Crystal  System  Functional  Result
first transition state in the aqueous cleavage of the Si-O bond of SiH(OSiH3)2-OSiH3 (a cluster model of hydrogen silsesquioxane) by F⁻  3 further explicit waters, etchant at 1 mol/L, associative path; at this point: Si-F forms  B3LYP-D4/C-PCM  Si-O distance (bond to the leaving group) 1.682 Å; magnitude of the imaginary frequency 80 cm-1; Si-F distance (forming bond) 2.199 Å; angle between the forming bond and the bond to the leaving group 177 degrees
the first transition state in the aqueous cleavage of the Si-O bond of Si(CH3)3-OSiH3 (a cluster model of a low-k organosilicate) by NH2OH (by its O)  3 further explicit waters, etchant at 1 mol/L, associative path; at this point: Si-O forms  B3LYP-D4/C-PCM  Si-O distance (bond to the leaving group) 1.778 Å; magnitude of the imaginary frequency 72 cm-1; Si-O distance (forming bond) 2.425 Å; angle between the forming bond and the bond to the leaving group 177 degrees
intermediate in the aqueous cleavage of the Si-O bond of Si(OSiH3)(OH)2-OSiH3 (a cluster model of SiO2) by HO2⁻ (keeping its O-O bond)  3 further explicit waters, etchant at 1 mol/L, associative path; at this point: adduct  B3LYP-D4/C-PCM  Si-O distance (bond to the leaving group) 1.740 Å
second intermediate in the aqueous cleavage of the Si-O bond of Si(OH)3-OSi(OH)3 (a cluster model of SiO2) by HF with H3O⁺  3 further explicit waters, etchant at 1 mol/L, its parts already together, associative path; at this point: adduct  B3LYP-D4/C-PCM  Si-O distance (bond to the leaving group) 1.701 Å; Si-F distance (new bond) 1.728 Å; angle between the new bond and the bond to the leaving group 177 degrees
second transition state in the aqueous cleavage of the Si-O bond of Si(OH)3-OAl(OH)3⁻ (a cluster model of a silicate of Al) by acid hydrolysis with H3O⁺  3 further explicit waters, etchant at 1 mol/L, associative path; at this point: 2 H transfers  B3LYP-D4/C-PCM  Si-O distance (bond to the leaving group) 1.988 Å; magnitude of the imaginary frequency 230 cm-1
fifth intermediate in the aqueous cleavage of the Si-O bond of Si(OSi(OH)3)F2-OSi(OH)3 (a cluster model of SiO2) by F⁻  3 further explicit waters, etchant at 1 mol/L, associative path; at this point: adduct  B3LYP-D4/C-PCM  Si-O distance (bond to the leaving group) 2.109 Å
second intermediate in the aqueous cleavage of the Si-O bond of Si(OH)2F-OSiH3 (a cluster model of SiO2) by HF with HCl  3 further explicit waters, etchant at 1 mol/L, its parts already together, associative path; at this point: adduct  B3LYP-D4/C-PCM  Si-O distance (bond to the leaving group) 1.863 Å
the second transition state in the aqueous cleavage of the Si-O bond of Si(OSiH3)2(CH3)-OSiH3 (a cluster model of a low-k organosilicate) by acid hydrolysis with H3O⁺  3 further explicit waters, etchant at 1 mol/L, associative path; at this point: Si-O breaks  B3LYP-D4/C-PCM  Si-O distance (bond to the leaving group) 2.190 Å; magnitude of the imaginary frequency 69 cm-1
second transition state in the aqueous cleavage of the Si-O bond of Si(OH)3-OGa(OH)2(H2O) (a cluster model of a silicate of Ga) by HF with H3O⁺  3 further explicit waters, etchant at 1 mol/L, its parts already together, associative path; at this point: 2 H transfers  B3LYP-D4/C-PCM  Si-O distance (bond to the leaving group) 1.641 Å; magnitude of the imaginary frequency 531 cm-1
intermediate in the aqueous cleavage of the Si-O bond of Si(CH3)3-OSiH3 (a cluster model of a low-k organosilicate) by F⁻  3 further explicit waters, etchant at 1 mol/L, associative path; at this point: adduct  B3LYP-D4/C-PCM  Si-O distance (bond to the leaving group) 1.864 Å; Si-F distance (new bond) 1.923 Å; angle between the new bond and the bond to the leaving group 174 degrees
the second transition state in the aqueous cleavage of the Si-O bond of SiF2-O in the ring SiF2O(SiH2O)4 (a cluster model of SiO2) by HF  3 further explicit waters, etchant at 1 mol/L, associative path; at this point: Si-O breaks and H transfer  B3LYP-D4/C-PCM  Si-O distance (bond to the leaving group) 2.267 Å; magnitude of the imaginary frequency 133 cm-1
first intermediate in the aqueous cleavage of the Si-O bond of Si(NH2)3-OSiH3 (a cluster model of silicon oxynitride) by water  3 further explicit waters, in pure water, associative path; at this point: adduct  B3LYP-D4/C-PCM  Si-O distance (bond to the leaving group) 1.699 Å
TS1 for Si–O bond cleavage in Si(OSiH3)(OH)2-OH (SiO2 cluster model) by aqueous HF2⁻  3 further explicit waters, etchant at 1 mol/L, associative path; at this point: Si-F forms and H transfer  B3LYP-D4/C-PCM  Si-O distance (bond to the leaving group) 1.653 Å; magnitude of the imaginary frequency 172 cm-1; Si-F distance (forming bond) 2.195 Å; angle between the forming bond and the bond to the leaving group 85 degrees
gas-phase formation of SiF3OCHO and HF from SiF4 and HCOOH by protonolysis  -  ωB97X-D3(BJ)  Si-O distance (new bond in the first product) 1.65 Å; Si-O Mayer bond order (new bond in the first product) 1.17; Hirshfeld charge on the Si in the first product 0.66 e; H-F distance (new bond in the second product) 0.93 Å; H-F Mayer bond order (new bond in the second product) 0.97
first transition state in the aqueous cleavage of the Si-O bond of Si(OSi(OH)3)2F-OSi(OH)3 (a cluster model of SiO2) by water  3 further explicit waters, in pure water, associative path; at this point: Si-O forms  B3LYP-D4/C-PCM  Si-O distance (bond to the leaving group) 1.654 Å; magnitude of the imaginary frequency 119 cm-1; Si-O distance (forming bond) 2.291 Å; angle between the forming bond and the bond to the leaving group 177 degrees
the product complex of the gas-phase reaction Si(OCH3)3(CH2CH2CH3) + HOSiH2OSiH2OH → Si(OCH3)2(CH2CH2CH3)(OSiH2OSiH2OH) + CH3OH  singlet; path: proton relay through the neighboring OH; second reactant: a molecular model of a pair of neighbouring silanols; surface modeled: silica  ωB97X-D3(BJ)  Si-O distance (bond that the reaction breaks) 3.84 Å; Si-O Mayer bond order (bond that the reaction breaks) 0.00; H-O distance (shorter bond that the reaction breaks) 3.17 Å; H-O Mayer bond order (shorter bond that the reaction breaks) 0.00; H-O distance (longer bond that the reaction breaks) 3.80 Å; H-O Mayer bond order (longer bond that the reaction breaks) 0.00
third intermediate in the aqueous cleavage of the Si-O bond of Si(NHSiH3)2(OH)-OSiH3 (a cluster model of silicon oxynitride) by water (helped by H3PO4)  3 further explicit waters, etchant at 1 mol/L, associative path; at this point: adduct  B3LYP-D4/C-PCM  Si-O distance (bond to the leaving group) 1.925 Å
reactant complex of the gas-phase reaction CH3CH2OH + Si(OH)3(Si(OH)3) → SiH(OH)3 + Si(OH)3(OCH2CH3)  singlet; second reactant: a molecular model of an oxygen vacancy, which is an Si-Si bond; surface modeled: silica  ωB97X-D3(BJ)  Si-O distance (bond that the reaction forms) 3.59 Å; Si-O Mayer bond order (bond that the reaction forms) 0.02
first transition state in the aqueous cleavage of the Si-O bond of Si(CH3)(OH)2-OSi(OH)3 (a cluster model of a low-k organosilicate) by water  3 further explicit waters, in pure water, associative path; at this point: Si-O forms and 2 H transfers  B3LYP-D4/C-PCM  Si-O distance (bond to the leaving group) 1.690 Å; magnitude of the imaginary frequency 625 cm-1; Si-O distance (forming bond) 1.813 Å; angle between the forming bond and the bond to the leaving group 86 degrees
the third intermediate in the aqueous cleavage of the Si-O bond of SiF3-OSi(OH)3 (a cluster model of SiO2) by water (helped by H2PO4⁻)  3 further explicit waters, etchant at 1 mol/L, associative path; at this point: adduct  B3LYP-D4/C-PCM  Si-O distance (bond to the leaving group) 1.906 Å
the transition state of the gas-phase reaction Si(CH3)3(OCH3) + SiH(OSiH3)3 → Si(CH3)3(Si(OSiH3)3) + CH3OH  singlet path; second reactant: a molecular model of a hydride; surface modeled: silica  ωB97X-D3(BJ)  Si-O distance (breaking bond) 1.91 Å; Si-O Mayer bond order (breaking bond) 0.58; H-Si distance (breaking bond) 2.16 Å; H-Si Mayer bond order (breaking bond) 0.18; Si-Si distance (forming bond) 2.76 Å; Si-Si Mayer bond order (forming bond) 0.59
the first transition state in the aqueous cleavage of the Si-O bond of Si(OSiH3)2F-OSiH3 (a cluster model of SiO2) by F⁻ with NH4⁺  3 further explicit waters, etchant at 1 mol/L, its parts already together, associative path; at this point: Si-F forms  B3LYP-D4/C-PCM  Si-O distance (bond to the leaving group) 1.624 Å; magnitude of the imaginary frequency 110 cm-1; Si-F distance (forming bond) 2.335 Å; angle between the forming bond and the bond to the leaving group 81 degrees
the second transition state in the aqueous cleavage of the Si-O bond of Si(CH3)3-OSi(OH)3 (a cluster model of a silylated oxide or low-k film) by HO2⁻ (keeping its O-O bond)  3 further explicit waters, etchant at 1 mol/L, associative path; at this point: Si-O breaks  B3LYP-D4/C-PCM  Si-O distance (bond to the leaving group) 2.309 Å; magnitude of the imaginary frequency 83 cm-1
TS for the gas-phase reaction of Si(OCH3)3(CH2CH2CH3) with cyclo[CH2SiH2CH2SiH2] to give Si(OCH3)2(CH2CH2CH3)(CH2SiH2CH2SiH2OCH3)  singlet path; second reactant: a molecular model of a carbosilane ring of two Si; surface modeled: a low-k organosilicate  ωB97X-D3(BJ)  Si-O distance (forming bond) 1.80 Å; Si-O Mayer bond order (forming bond) 0.66
first transition state in the aqueous cleavage of the Si-O bond of Si(CH3)(OH)2-OH (a cluster model of a low-k organosilicate) by HF with H3O⁺  3 further explicit waters, etchant at 1 mol/L, its parts already together, associative path; at this point: Si-F forms and 3 H transfers  B3LYP-D4/C-PCM  Si-O distance (bond to the leaving group) 1.675 Å; magnitude of the imaginary frequency 195 cm-1; Si-F distance (forming bond) 2.183 Å; angle between the forming bond and the bond to the leaving group 82 degrees
1st intermediate of aq. Si-O cleavage by H3PO4 (Si(OSiH3)2(OH)-OH, cluster model for SiO2)  3 further explicit waters, etchant at 1 mol/L, associative path; at this point: adduct  B3LYP-D4/C-PCM  Si-O distance (bond to the leaving group) 1.697 Å
first transition state in the aqueous cleavage of the Si-O bond of Si(CH3)(OH)2-OSi(OH)3 (a cluster model of a low-k organosilicate) by HF  3 further explicit waters, etchant at 1 mol/L, associative path; at this point: Si-F forms  B3LYP-D4/C-PCM  Si-O distance (bond to the leaving group) 1.654 Å; magnitude of the imaginary frequency 171 cm-1; Si-F distance (forming bond) 2.184 Å; angle between the forming bond and the bond to the leaving group 85 degrees
complex formed between Si(OCH3)3(CH2CH2CH3) and Si(CH3)(OSiH3)3 in the gas phase before they react to yield Si(CH3)(OCH3)2(CH2CH2CH3) and Si(OCH3)(OSiH3)3  singlet; second reactant: a molecular model of a methyl; surface modeled: a low-k organosilicate  ωB97X-D3(BJ)  Si-O distance (bond that the reaction forms) 3.45 Å; Si-O Mayer bond order (bond that the reaction forms) 0.00
intermediate in the aqueous cleavage of the Si-O bond of Si(OH)-O at a bridgehead of the cage Si(OSiH2O)3SiH (a cluster model of SiO2) by H3PO4  3 further explicit waters, etchant at 1 mol/L, associative path; at this point: adduct  B3LYP-D4/C-PCM  Si-O distance (bond to the leaving group) 1.745 Å
second reaction intermediate of Si-O bond breaking in the wet etching of SiO2 by aqueous OH⁻ (cluster model SiF3-OSi(OH)3)  3 further explicit waters, etchant at 1 mol/L, associative path; at this point: adduct  B3LYP-D4/C-PCM  Si-O distance (bond to the leaving group) 1.728 Å
third transition state in the aqueous cleavage of the Si-O bond of SiF3-OSO2OH (a cluster model of SiO2 in sulfuric acid) by water (helped by H3PO4)  3 further explicit waters, etchant at 1 mol/L, associative path; at this point: H transfer  B3LYP-D4/C-PCM  Si-O distance (bond to the leaving group) 1.832 Å; magnitude of the imaginary frequency 358 cm-1
third transition state in the aqueous cleavage of the Si-O bond of SiF3-OAs(OH)2 (a cluster model of arsenic-doped oxide) by HF with H3O⁺  3 further explicit waters, etchant at 1 mol/L, its parts already together, associative path; at this point: Si-O forms  B3LYP-D4/C-PCM  Si-O distance (bond to the leaving group) 1.755 Å; magnitude of the imaginary frequency 65 cm-1; Si-O distance (forming bond) 2.954 Å; angle between the forming bond and the bond to the leaving group 70 degrees